First-principles data

[r²SCAN+U] AgCu2F6 (#12): volume = 13 Å³ per atom
[r²SCAN+U] MoF3 (#167): bulk modulus = 26 GPa
[DFT (r2SCAN)] BaCaGe (#62): density = 4.16 g/cm³, energy above competing phases = -36 meV/atom, cohesive energy = 3.39 eV/atom
[DFT (r2SCAN)] SrIrF6 (R-3) (remark: the magnetic order is undecided): magnetic moment = 0.1 μB per atom
[r²SCANh] MgCd3S4 (P-43m): theoretical band gap = 2.7 eV
[DFT (r2SCAN)] Cu2CdSiTeS3 (Cm), (110) surface: surface energy = 0.5 J/m²
[DFT (r2SCAN)] Gd3InO6 (#148): formation energy = -3.2 eV per atom
[DFT (r2SCAN)] Ca8As5Br (#82): bulk modulus = 44 GPa